Simulation summary

gaseous PbH4, name: lead tetrahydride | B2GP-PLYP-D3(BJ)//ωB97X-D3(BJ) (remark: not checked against measurements; the ion is at best metastable) | adiabatic EA: -0.10 eV | VDE (anion): 1.36 eV
reaction HMe-amd* → Me-amd* + H* on Al/Ir-terminated IrAl(110), HMe-amd: N,N'-dimethylacetamidine, Me-amd: N,N'-dimethylacetamidinate | RPBE//rev-vdW-DF2 | E_a from the adsorbed reactant: 0.19 eV | apparent activation energy relative to the gas-phase reactant: 0.11 eV
Si–N bond cleavage in the silicon nitride cluster model Si(OH)3-NHSiH3 by F⁻ with NH4⁺ in aqueous solution, 3 extra explicit H2O, [preassociated etchant] = 1 M, associative mechanism | ωB97M-V/C-PCM//B3LYP-D4 (remark: this method missed its lab check; the change with temperature is unreliable; ωB97M-V's Si-N barriers are far below those from measured etch rates) | common logarithm of the transition-state theory (TST) rate per bond per second with 1 molar pre-associated etchant at 80 °C: 5.3
an isolated pair of neutral Ni and Re atoms, lowest electronic state found, relative to the separate atoms | scalar-relativistic MP2 (remark: not checked against measurements; lacks spin-orbit coupling, which matters here; far from CCSD(T), as second order isn't enough) | pair interaction energy at an interatomic distance of 1.4 Å: 16.22 eV | pair interaction energy at an interatomic distance of 1.5 Å: 8.767 eV | pair interaction energy at an interatomic distance of 1.6 Å: 4.064 eV
amorphous mixed oxide of indium, gallium and zinc in the atomic proportions 5:1:6, O atom (bonded to 3 In and 1 Ga; 2.09 Å from the defect) at interstitial H (charge -1; as a hydroxyl; nearest metals Zn at 2.5 Å, In at 2.6 Å, In at 2.6 Å, Ga at 2.7 Å and Zn at 2.9 Å) | HSE06 on r²SCAN geometries (remark: such values missed their lab check; a learned potential made the glass; it may ionize in a larger cell; metals trap two of the electrons, and in HSE06 such forms are almost never as stable as charge +1; the sign means little, as η is near 1) | ¹⁷O C_Q: 1.86 MHz
non-polar orthorhombic (Pbcn) Hf0.5Zr0.5O2 with Gd on 6.25% of the cation sites and Ta on 6.25% of the cation sites, stress-free, one quasi-random Hf14Zr14Gd2Ta2O64 cell | r²SCAN+rVV10 (remark: not checked against measurements) | energy referenced to the polar Pca21 structure: 79.2 meV per formula unit
reaction [PtCl2(OH)2(H2O)2](aq) ⇌ [PtCl2(OH)3(H2O)]⁻(aq) + H⁺(aq) | r²SCAN-D4/SMD//B3LYP-D4 with no outer waters and a literature proton hydration energy (remark: the same calculation in ωB97M-V/SMD missed its lab check; the method's mean absolute error on like measurements is 4.0 log units) | acid dissociation exponent at 25 °C: 2.6
slab of Si(110) whose top-layer atoms are each capped with one H, etch step (*Si)(*SiH)2SiH + HF(g) + H2O(g) → (*Si)(*SiH)2SiF + H2(g) + H2O(g) (HF replacing H, with H2O as the proton's relay), 1.25 nm² surface cell | r²SCAN+rVV10 (remark: its k-points omit Γ, so the gap may be too wide) | vacuum-aligned lowest unoccupied level of the product slab, free of gaseous products: -3.37 eV
the gas-phase dissociative ionization e⁻ + ReS2 → ReS⁺ + S + 2 e⁻ | CCSD(T)//ωB97X-D3(BJ) (remark: not checked against measurements; some of this molecule's thresholds have a large triples correction) | thermochemical onset at 0 K: 13.01 eV
beta-Si3N4 (#176), complex of an oxygen-on-nitrogen substitution and a phosphorus-on-silicon substitution (ON–PSi), charge -1, spin 1/2, on the N site with 3 Si at a mean 1.73 Å, about C1 symmetry, nucleus: N with 3 Si at 1.72 to 1.74 Å, 3.03 Å from the atom with the most spin | hybrid DFT (HSE06) (remark: this charge is never the stable one) | ¹⁴N isotropic hyperfine coupling constant: 4.74 MHz | axial part b of the ¹⁴N hyperfine interaction (A∥ = a_iso + 2b): 1.77 MHz | ¹⁴N nuclear quadrupole coupling constant: -2.45 MHz | electric field gradient asymmetry parameter: 0.15 | Voronoi spin population of the atom: 0.043 electrons | l = 0 projected spin population in the atom's PAW sphere: 0.002 electrons
reaction 2 Ni(acac)2(g) + 8 Al(CH3)2Cl(g) → Ni2Al3(s) + 4 Al(acac)Cl2(g) + Al(CH3)3(g) + 13 CH3(g), acac: acetylacetonate | ωB97M(2) with measured sublimation enthalpies and rev-vdW-DF2's formation energy of the solid (remark: the same calculation in ωB97M-V missed its lab check) | ΔH_r at 298 K: 11.87 eV
clean C54-TiSi2(001) relative to a-HfO2 with a surface coverage of 6.7 OH nm⁻², initial uptake of tetrakis(dimethylamido)hafnium after the inhibitor (dimethylamino)trimethylsilane (100 Pa; a layer with a one-molecule gap in each cell wherever it stays), precursor supplied at 10 Pa | transition-state theory on optB88-vdW//r²SCAN+rVV10 (no better than guessing on published processes) (remark: r2SCAN+rVV10 missed its lab check on sticking probabilities; first steps on ideal surfaces, not a film's selectivity; one patch of a glass that a learned potential made; the slab has a lower form; this approach missed its lab check on selectivity; uptake on HfO2 is rough; uptake on TiSi2(001) is rough) | base-10 logarithm of the TiSi2(001)-to-HfO2 uptake rate ratio at 150 °C: 0.0 | base-10 logarithm of the TiSi2(001)-to-HfO2 uptake rate ratio at 250 °C: 0.1
molybdenum silicide (MoSi2) (#139), chemical (antisite) disorder, LRO parameter 0.90, ordered = 1, random = 0, no phonons, orientation-averaged | r²SCAN + Kubo-Greenwood on PBEsol geometries (remark: not checked against measurements; the true value may be far higher, owing to localization; the host has few or slow carriers, so it may be off severalfold; run without spin, though such a defect may be magnetic) | residual resistivity ρ_0: 475 μΩ cm
the aqueous equilibrium [TiO(C2H4O2)(H2O)4]²⁺ ⇌ [TiO(C2H3O2)(H2O)4]⁺ + H⁺, ligand, in any protonation state: acetate | ωB97M-V/SMD//B3LYP-D4 with 12 explicit outer waters plus a DLPNO-CCSD(T) correction found without them (remark: the same calculation in ωB97M-V/SMD missed its lab check; the method's mean absolute error on like measurements is 1.9 log units) | acid dissociation exponent at 25 °C: -2.2
amorphous InGaZnO4 of low density (5.53 g/cm³), In atom (bonded to 5 O and 1 H; to 5 O without the defect; 2.07 Å from the defect) at an O vacancy holding one H (charge +1; as H on metal; the missing O was bonded to 3 In and 1 Ga; nearest metals Ga at 1.9 Å, In at 2.2 Å, In at 2.4 Å, In at 2.6 Å and Zn at 3.3 Å) | HSE06 on r²SCAN geometries (remark: such values missed their lab check, which had only other elements; a learned potential made the glass; includes a lasting rearrangement of the glass; the sign means little, as η is near 1) | indium-115 quadrupolar coupling C_Q: -262 MHz
nickel silicide (NiSi) (#62), interstitial phosphorus diffusion, host Ni pushed off its site and replaced by P in the relaxed initial state | PBEsol on rescaled r²SCAN geometries (remark: not checked against measurements; reaching this path from the most stable site may cost more) | migration barrier for 3D diffusion without ZPE correction: 1.78 eV | ZPE-corrected 3D migration barrier (ZPE from r2SCAN): 1.76 eV
alpha-quartz SiO2 (P3221), Ga on Si's site next to N on O's site, charge 0, spin 1, about C1 symmetry, nucleus: N with 1 Si at 1.77 Å and 1 Ga at 2.00 Å, part of the defect and with the most spin | DD-PBE0 on HSE06 geometries | ¹⁴N isotropic hyperfine coupling constant: 29.5 MHz | axial part b of the ¹⁴N hyperfine interaction (A∥ = a_iso + 2b): -22.4 MHz | ¹⁴N nuclear quadrupole coupling constant: -5.15 MHz | Voronoi spin population of the atom: 1.860 electrons
bilayer of WSSe (S-W-Se from the bottom) on MoSSe (S-Mo-Se from the bottom) with its upper layer shifted 1/6 of the cell's long diagonal from AbA AbA stacking, sites lettered from the bottom, anions in capitals, strained to a common lattice, AbA BcB is at 1/3 | r²SCAN+rVV10 (remark: not checked against measurements) | energy difference ΔE with respect to the AbA BcB stacking order: 44.59 meV per unit cell | van der Waals gap (distance between facing atomic planes): 3.539 Å | change in electrostatic potential from the bottom vacuum to the top vacuum: 1409.0 mV
reaction Co(iPr-dad)2* → Co(iPr-dad)* + iPr-dad* on Si-terminated CoSi2(111), iPr-dad: 1,4-diisopropyl-1,4-diazabutadiene | optB88-vdW//rev-vdW-DF2 (remark: the same calculation in rev-vdW-DF2 missed its lab check; DFT didn't follow the whole path) | E_a from the adsorbed reactant: 0.59 eV | apparent activation energy relative to the gas-phase reactant: -1.12 eV
atomic H coadsorbed with 5.7 preadsorbed CO per nm² on Rh(111), surface cell area 1.57 nm² | rev-vdW-DF2 | shortest interfacial H–Rh bond, adsorbate H to surface Rh: 1.86 Å
a vacancy of S beside a vacancy of S across the layer in free-standing monolayer 1T-PtS2 | rev-vdW-DF2 (remark: not checked against measurements) | pairing energy for neutral pair from neutral constituents (positive = bound): -0.38 eV
the gas-phase dissociative electron attachment e⁻ + BiBr → Bi⁻ + Br | CCSD(T)//ωB97X-D3(BJ) (remark: not checked against measurements) | thermochemical onset at 0 K: 1.44 eV
the gas-phase protolysis RhCl(CO)2 + N2H4 → Rh(NH2NH)(CO)2 + HCl | PBE0-D3(BJ)//ωB97X-D3(BJ) (remark: the same calculation in ωB97M-V missed its lab check on activation energies) | TS enthalpy at 298 K relative to separated reactants (singlet pathway, step 1 of 2): -59.1 kJ/mol
ScRh3 intermetallic (#221) | TASK (remark: not checked against measurements) | areal ballistic conductance for transport normal to the (001) plane: 0.970 ×10¹⁵ S/m² | areal ballistic conductance for transport normal to the (110) plane: 0.933 ×10¹⁵ S/m² | areal ballistic conductance for transport normal to the (111) plane: 0.929 ×10¹⁵ S/m² | direction-averaged specific Sharvin conductance: 0.946 ×10¹⁵ S/m²
gas-phase reaction Sn(nPr)Cl3 → SnHCl3 + propene | transition-state theory on r²SCAN-D4//PBE0-D3(BJ) (remark: not checked against measurements) | log10(k∞/s⁻¹) at 200 °C: -17.0 | log10(k∞/s⁻¹) at 300 °C: -11.7 | log10(k∞/s⁻¹) at 400 °C: -7.9
non-crystalline HfSiO4, reaction Si-O + H2O → Si-OH + H-O of one molecule with one Si-O bond, at one 1.65 Å bond chosen for a low-energy saddle point, where the Si under attack has 4 O neighbours and the leaving O has 1 Si and 2 Hf, its other bonds lying at 102° and 127° to this one | transition-state theory on r²SCAN+rVV10 (remark: not checked against measurements; a learned potential made the glass; other bonds change too; the highest of 2 saddles; includes the molecule's move from another atom, where it may react more easily; rough, as the saddle's unstable mode wasn't resolved; the attacked bond doesn't fully break; a higher saddle may lie on the way; no tunnelling or back reaction) | log10 of the attempt frequency in s⁻¹ at 25 °C, including the zero-point energy factor: 13.1 | log10 of the attempt frequency in s⁻¹ at 400 °C, including the zero-point energy factor: 13.0 | log10 of the attempt frequency in s⁻¹ at 900 °C, including the zero-point energy factor: 13.0
NH2 adsorbed on Si-terminated NbSi2(10-12) | rev-vdW-DF2 (remark: this method missed its lab check) | formation energy referenced to gas-phase NH3 and H2: -1.27 eV
amorphous HfO2 bearing 6.7 OH groups per square nanometer, C atom (bonded to 3 H and C) of intact adsorbed EtI, at a coverage of 0.84/nm² | r²SCAN ΔSCF on r²SCAN+rVV10 geometries (remark: not checked against measurements; one small patch, and a learned potential made the glass) | core-level C 1s binding-energy shift (relative to C bonded to 3 H and C in gaseous EtI): -1.20 eV | initial-state part of the C 1s shift (relative to C bonded to 3 H and C in gaseous EtI): -0.11 eV | final-state (screening) part of the C 1s shift (relative to C bonded to 3 H and C in gaseous EtI): -1.09 eV
elementary step CH3NH* → CH3* + NH* on the Ru/Si-terminated (110) surface of RuSi in the CsCl structure type | harmonic transition-state theory on RPBE//rev-vdW-DF2 | log10 k_fwd (s⁻¹) at 200 °C: -6.8 | log10 k_fwd (s⁻¹) at 300 °C: -3.3 | log10 k_fwd (s⁻¹) at 400 °C: -0.9 | log10 of the reverse reaction rate per site in s⁻¹ at unit coverages and 300 °C: -3.3
H loss from adsorbed CH3OH to give CH3O* and H* on Mo(110) after preadsorption of 2.3 C5H5 per nm², surface cell area 1.75 nm² | harmonic transition-state theory on r²SCAN+rVV10//rev-vdW-DF2 (remark: the same calculation in rev-vdW-DF2 missed its lab check on clean surfaces' barriers; the barrier may be too high, as the path starts above the reactants' lowest state) | log10 k_fwd (s⁻¹) at 200 °C: 10.4 | log10 k_fwd (s⁻¹) at 300 °C: 10.9 | log10 k_fwd (s⁻¹) at 400 °C: 11.2 | log10 of the reverse reaction rate per site in s⁻¹ at unit coverages and 300 °C: -4.4
beta-Ga2O3, complex of a silicon-on-gallium substitution and a hydrogen interstitial (Si(Ga)–H(i)), charge 0, at a 4-fold site of Ga, C1 symmetry, local vibrational mode: the 2nd highest of 5 | DFT (r2SCAN) | Δω_harm (H→D at the defect): -458.2 cm⁻¹ | harmonic frequency ratio r = ω(H)/ω(D) for deuterium substitution of the defect's hydrogen: 1.390
non-crystalline In-Ga oxide of metal composition In:Ga = 3:1, In atom (bonded to 6 O at 2.12 to 2.34 Å), quenched structure 4, no defects | DFT (r2SCAN) (remark: such values missed their lab check, which had only other elements; a learned potential made the glass) | indium-115 quadrupolar coupling C_Q: 177 MHz | quadrupolar asymmetry parameter η_Q: 0.69